DFT results

At the r²SCAN+rVV10 level, a polar o-phase (Pca21) ZrO2 (111) film with 5 layers of metal ions and vacuum on both sides (polar axis c, with 1 H2O taken up on each face per 46 Å² cell) (remark: not checked against measurements; includes the effect of the field from its faces' net charge; it may have no barrier to the lower form; only metastable) shows an excess stress per face along the cell's 7.17 Å edge (positive if tensile) of 1.06 N/m, an excess stress per face perpendicular to the cell's 7.17 Å edge (positive if tensile) of 1.29 N/m and a magnitude of the shear excess stress per face along the cell's 7.17 Å edge of 0.17 N/m.